rVV10 predicts that a Va<sub>Te</sub><sup>×</sup> center (site 5 of 5) in Zr<sub>3</sub>SeTe<sub>5</sub> (space group P3m1) (36-atom supercell, referenced to the pure elements) has a defect formation enthalpy ΔH<sub>f</sub> of 2.89 eV.

vdW-DF2 predicts that a neutral As vacancy (site 4 of 5) in Ga5AlPAs5 (space group Cm) (36-atom cell, from the pure elements) (remark: doubtful: it includes the strain energy of another functional's geometry) has a defect formation enthalpy ΔH<sub>f</sub> of 1.90 eV.

MS1 gives a neutral Hg interstitial in MgCd2HgS4 (space group Pm) (32-atom cell, from the pure elements) (remark: doubtful: it includes the strain energy of another functional's geometry) a defect formation enthalpy ΔH<sub>f</sub> of 2.36 eV.

r2SCAN+SOC predicts that a neutral Ga vacancy (next to 1 N) in Ga5NAs4 (space group Imm2) (30-atom cell, from the pure elements) (remark: doubtful: it includes the strain energy of another functional's geometry) has a defect formation enthalpy ΔH<sub>f</sub> of 3.48 eV.